Task: estimate the RPBE result for Mg-doped Σ7 (321)[-111] symmetric tilt grain boundary in fcc Ir (0.83 nm² per solute atom) (remark: the same calculation in r2SCAN missed its lab check).
Answer: energy change on moving the solute from a substitutional site in bulk Ir to the most stable segregation site -0.20 eV